SrIn [Cmcm]; r²SCAN; ε$_2$^inter(3 eV): 5.7; ε$_2$^inter(5 eV): 4.6
triclinic C$_{12}$H$_{14}$N$_2$O$_7$S [P$\bar{1}$, #2]; r²SCAN; electronic band gap at the r2SCAN level without SOC: 2.52 eV
Ni6Zn2B [Fm-3m]; r²SCAN; Ni atomic magnetic moment μ(Ni): 0.10 μ_B
rhombohedral Cs$_3$NbPoS$_3$ [R3m, #160]; r2SCAN shifted to the HSE06 gap with spin–orbit coupling; long-wavelength limit of the optical refractive index n$_∞$: 2.13; ion-clamped dielectric constant: 4.55; real refractive index (589 nm): 2.35; Δn (long-wavelength limit): 0.101; birefringence (λ = 589 nm): 0.233; photon energy at which the direct absorption coefficient reaches 1 μm⁻¹: 2.52 eV
BiKrF7 [P21/c]; r2SCAN+rVV10; average Bi Bader charge: 3.00 e; average Kr Bader charge: 1.05 e; average F Bader charge: -0.58 e
tetragonal Sr$_3$BiSe$_4$ [I4/mmm, #139]; r2SCAN+rVV10; elastic stiffness C11: 111 GPa; elastic stiffness C12: 25.3 GPa; elastic stiffness C13: 12.6 GPa; elastic stiffness C33: 131 GPa; elastic stiffness C44: 15.0 GPa; elastic stiffness C66: 12.4 GPa
Y4Ir2Zn [R-3m]; r²SCAN; yttrium 4d occupation number per atom: 2.2; Y 4d-band center vs. E$_F$ (occupied states): -2.17 eV; iridium 5d occupation number per atom: 8.1; Ir 5d-band center vs. E$_F$ (occupied states): -2.61 eV; zinc 3d occupation number per atom: 9.9; Zn 3d-band center vs. E$_F$ (occupied states): -7.45 eV
monoclinic LiAc$_2$RuO$_6$ [C2/m, #12], Ru-99 Mossbauer data; r²SCAN; Ru Mössbauer shift δ (w.r.t. Ru metal): 0.11 mm/s; quadrupolar coupling constant at the Ru nucleus: 0.05 mm/s; principal component of the electric field gradient at the ruthenium site: 0.61 ×10²¹ V/m²; Ru quadrupolar asymmetry parameter η$_Q$: 0.67
trigonal NaLiRuCl$_6$ [P$\bar{3}$1c, #163]; r²SCAN; formation energy relative to the convex hull: 15 meV per atom; cohesive energy of the solid: 3.19 eV/atom; crystallographic density D$_x$: 2.76 g/cm^3
orthorhombic HoPtGa [Pnma, #62]; r²SCAN; DOS(E$_F$) (with SOC): 0.43 per eV per atom
rhombohedral PrH$_2$Br [R$\bar{3}$m, #166]; r2SCAN+rVV10 (remark: 4f levels left out); theoretical smallest direct band-gap energy E$_g$,dir: 2.32 eV
HfTiInC [P63mc]; r²SCAN; In 5p-band center vs. E$_F$ (occupied states): -2.67 eV; carbon 2p occupation number per atom: 3.3; C 2p-band center vs. E$_F$ (occupied states): -3.53 eV
Sc2Co5GeB2 [P4/mbm]; r²SCAN; resistivity × MFP, worst axis: 42.7 ×10⁻¹⁶ Ω m²; spin polarisation of the current: 96 %
tetragonal Ta$_5$VFe$_4$ [P4/mmm, #123]; r²SCAN; volume-normalised absorption cross-section of a small spherical particle in water over 400–700 nm: 11 μm²/μm³; volume-normalised absorption cross-section of a small spherical particle in water over 700–1350 nm: 4.4 μm²/μm³
monoclinic K$_4$GaBr$_7$ [C2, #5]; r2SCAN+rVV10; theoretical E$_g$: 3.19 eV
orthorhombic Sr$_2$Mn$_2$O$_4$Te [Pnma, #62]; r²SCAN; average Bader volume of Sr: 18.5 Å³; average Bader volume of Mn: 9.5 Å³; average Bader volume of O: 14.7 Å³; average Bader volume of Te: 44.3 Å³
cubic Hf$_2$CoNi [Fm$\bar{3}$m, #225]; r²SCAN; volume-normalised absorption cross-section of a small spherical particle in water over 400–700 nm: 16 μm²/μm³; volume-normalised absorption cross-section of a small spherical particle in water over 700–1350 nm: 7.2 μm²/μm³
cubic Tl$_4$MnPu$_3$O$_{12}$ [Im$\bar{3}$m, #229]; r²SCAN; absolute value of the spin moment μ$_S$ at the Mn site (SOC included): 4.21 μ_B; absolute value of the spin moment μ$_S$ at the Pu site (SOC included): 1.99 μ_B; spin contribution to the total magnetic moment with SOC: 10.63 μB per formula unit
monoclinic La$_2$PdPtZn [P2$_1$/m, #11]; r²SCAN; minimum platinum–zinc bond distance d$_{min}$: 2.61 Å; minimum palladium–zinc bond distance d$_{min}$: 2.76 Å; minimum lanthanum–platinum bond distance d$_{min}$: 2.94 Å
trigonal Ba$_2$PtBi$_6$ [P$\bar{3}$m1, #164]; r2SCAN+rVV10; Ba 5d projected DOS at the Fermi level (states/eV per Ba atom): 0.58; Pt 5d projected DOS at the Fermi level (states/eV per Pt atom): 0.41; Bi 6s projected DOS at the Fermi level (states/eV per Bi atom): 0.058; Bi 6p projected DOS at the Fermi level (states/eV per Bi atom): 0.66
orthorhombic CoV$_3$O$_8$ [Iba2, #45]; r2SCAN+U; minimum vanadium–oxygen bond distance d$_{min}$: 1.63 Å; minimum cobalt–oxygen bond distance d$_{min}$: 2.00 Å
hexagonal La$_5$Pt$_3$ [P6$_3$/mcm, #193]; r²SCAN; plasma frequency: 2.44 eV; RMS Fermi velocity: 2.65 ×10⁵ m/s; bulk resistivity × electron mean free path: 24.0 ×10⁻¹⁶ Ω m²; lowest plasma frequency ω$_p$: 2.35 eV; maximum plasma frequency: 2.61 eV; best-axis ρλ: 18.8 ×10⁻¹⁶ Ω m²
monoclinic CsTm$_5$Te$_8$ [C2/m, #12]; r2SCAN+rVV10 (remark: 4f levels left out); theoretical E$_g$: 1.13 eV
hexagonal K$_6$CoSe$_4$ [P6$_3$mc, #186]; r2SCAN+rVV10; VB1–VB2 splitting in the spin channel of the VBM: 0.00 eV
hexagonal K$_3$TaBr$_8$ [P6$_3$mc, #186]; r2SCAN+rVV10; average Bader volume of K: 23.1 Å³; average Bader volume of Ta: 12.1 Å³; average Bader volume of Br: 38.6 Å³
Ta5B2As [I4/mcm]; r²SCAN; DOS at the Fermi level: 0.20 per eV per atom
monoclinic Y$_2$TiVO$_6$ [P2$_1$/c, #14]; r2SCAN+U shifted to the HSE06 gap; theoretical onset–gap separation (E$_{onset}$ − E$_{gap}$): 0.05 eV; photon energy at which the direct absorption coefficient reaches 10 μm⁻¹: 2.01 eV; linear absorption coefficient (direct transitions, 589 nm): 19 per μm; η$_{max}$ of an ideal 0.5 μm thick solar cell (direct transitions only): 22.3 %
tetragonal MnPt$_5$Ga [P4/mmm, #123]; r²SCAN; Mn atomic magnetic moment μ(Mn): 4.04 μ_B; Ga atomic magnetic moment μ(Ga): -0.04 μ_B
tetragonal SrNiRhSn$_2$ [P4/nmm, #129]; r²SCAN; compression modulus: 89 GPa
Zr2PtGa8 [P4/mmm]; r²SCAN; elastic stiffness C11: 167 GPa; elastic stiffness C12: 65.8 GPa; elastic stiffness C13: 89.5 GPa; elastic stiffness C33: 173 GPa; elastic stiffness C44: 43.6 GPa; elastic stiffness C66: 37.8 GPa
rhombohedral BaSr$_3$I$_8$ [R$\bar{3}$m, #166]; r2SCAN+rVV10; formation energy per atom: -1.94 eV/atom
rhombohedral Tl$_4$Ce$_3$MnS$_8$ [R$\bar{3}$m, #166]; r2SCAN+rVV10; cell volume per atom: 26.3 Å3/atom